{"formula": "orthorhombic Ti3InO", "sg": "Cmcm", "xc": "PBEsol+DMFT", "highest long-lived on-site d-electron moment in the paramagnetic (PM) phase [Bohr magnetons]": 0.244, "largest instantaneous d-shell magnetic moment [Bohr magnetons]": 1.651, "mass enhancement m*/m": 1.311}
{"formula": "monoclinic SrLaCa2Au4Ga4", "sg": "C2/m", "xc": "BLYP", "remark": "doubtful: it includes the strain energy of another functional's geometry", "mixing enthalpy with respect to P-3m1 SrCaAu2Ga2 and P-3m1 LaCaAu2Ga2 [meV per atom]": 4.350}
{"formula": "monoclinic Ti3MoN2", "sg": "C2/m", "case": "(100)-oriented surface, 12.7 Å film", "xc": "r²SCAN", "density of states N(E) averaged over approximately EF ± 0.2 eV [states/eV per atom]": 0.585}
{"formula": "tetragonal Ca2MgPd3Sb4", "sg": "P-4m2", "case": "point defect Sc_{Ca}, 1 in 8", "xc": "r²SCAN", "density of states N(E) averaged over approximately EF ± 0.4 eV [states/eV per atom]": 0.330}
{"formula": "monoclinic MgY2HfO6", "sg": "P21/c", "case": "point defect F_{O} (site 3 of 3), 1 in 24", "xc": "r2SCAN0", "computed largest Eg near the Fermi energy [eV]": 5.167, "computed energy separation between the highest filled and lowest empty states [eV]": 2.508, "total magnetic moment per cell [Bohr magnetons]": 1, "maximum site-projected spin moment [Bohr magnetons]": 0.220}
{"formula": "trigonal CsCdBiBr6", "sg": "P312", "case": "(11-20)-oriented surface, 3.6 Å film", "xc": "GGA-PBEsol", "EA [eV]": 3.84}
{"formula": "cubic MgYPdAu", "sg": "F-43m", "case": "(110)-oriented surface, 9.6 Å film", "xc": "r2SCAN+SOC", "density of states N(E) averaged over approximately EF ± 0.2 eV [states/eV per atom]": 0.574}
{"formula": "CuBC4N4", "sg": "P-43m", "case": "Ta substituting for Cu, 1 in 4", "xc": "DFT-LDA", "remark": "doubtful: it includes the strain energy of another functional's geometry", "substitutional energy [eV]": 0.91}
{"formula": "PbMgAsO4F", "sg": "C2/c", "xc": "GGA-PBEsol", "volume [Å3/atom]": 13.3}
{"formula": "tetragonal Y2BiO2", "sg": "I4/mmm", "case": "point defect Zr_{Y}, 1 in 10", "xc": "HSE", "remark": "doubtful: it includes the strain energy of another functional's geometry", "substitutional energy [eV]": 1.09}
{"formula": "tetragonal SrTiO3", "sg": "I4/mcm", "case": "W substituting for Ti, 1 in 8", "xc": "r2SCAN+D3(BJ)-ATM", "substitutional energy [eV]": 3.86}
{"formula": "tetragonal FeBiO4", "sg": "I41md", "case": "point defect Bi_{Fe}[0], 36-atom cell", "xc": "r²SCAN", "remark": "doubtful: the cells may be in different spin or electronic states, so their differences needn't come from the stated change", "average displacement of first-nearest-neighbor atoms away from the defect site [Å]": 0.196, "largest displacement of a host atom [Å]": 0.256}
{"formula": "CoNi2", "sg": "Immm", "xc": "GGA-PBEsol", "Poisson's ratio νH in the Hill approximation": 0.280, "polycrystalline longitudinal sound velocity [km/s]": 6.516, "speed of sound (shear waves, polycrystal) [km/s]": 3.604, "elastic-constant Debye temperature TD [K]": 548.0}
{"formula": "orthorhombic AgCuAu2Sn2", "sg": "Immm", "case": "(100)-oriented surface, 6.0 Å film", "xc": "r²SCAN", "mean NN distance [Å]": 2.703, "slab thickness between the outermost nuclei [Å]": 4.080, "min. internuclear distance [Å]": 2.634}
{"formula": "hexagonal Sc3Ru2NiSn3", "sg": "P-62m", "case": "(10-10)-oriented surface, 19.2 Å film", "xc": "TASK", "work function Φ [eV]": 3.46}
{"formula": "LiZrCu4", "sg": "F-43m", "xc": "HSE", "computed energy gap [eV]": 0.00}
{"formula": "La2AuCu", "sg": "Pmn21", "xc": "r2SCAN+rVV10", "E_f [eV atom⁻¹]": -0.50}
{"formula": "CrNiP", "sg": "Pnma", "case": "(001) surface, 10.0 Å film", "xc": "r²SCAN", "remark": "not the ground state", "magnetic moment per atom [Bohr magnetons per atom]": 1.04}
{"formula": "Li3As", "sg": "P63/mmc", "case": "(0001) surface, 3.9 Å film", "xc": "evGW0@r2SCAN", "computed smallest direct gap [eV]": 2.767}
{"formula": "CuGeO3", "case": "nanosheet", "xc": "r²SCAN", "EA [eV]": 5.66}
{"formula": "tetragonal In4Sn5", "sg": "I4/mmm", "xc": "r2SCAN+rVV10", "remark": "doubtful", "density of states N(E) averaged over approximately EF ± 0.4 eV [states/eV per atom]": 0.444}
{"formula": "2H-NbS2", "sg": "P63/mmc", "xc": "rev-vdW-DF2", "density of states N(E) averaged over approximately EF ± 0.4 eV [states/eV per atom]": 0.713}
{"formula": "rhombohedral PdAl4Si", "sg": "R-3m", "case": "point defect Ge_{Al} (4-fold site), 1 in 16", "xc": "r²SCAN", "remark": "doubtful", "substitutional energy [eV]": 0.48}
{"formula": "orthorhombic Ti2WCo", "sg": "Cmmm", "xc": "HSE", "volume [Å3/atom]": 14.9}